Computed values

formula  system  functional  result
gaseous As(SH)2  name: bis(sulfanyl)arsenic  ωB97X-D3(BJ)  distance from the arsenic centre to a ligand sulfur atom 2.210 Å; θ_S-As-S 93 degrees
gaseous As(SH)⁻  doublet, anion of: (sulfanyl)arsenic  ωB97X-D3(BJ)  As–S distance 2.242 Å
gaseous As(SH)⁺  doublet, cation of: (sulfanyl)arsenic  ωB97X-D3(BJ)  As–S distance 2.072 Å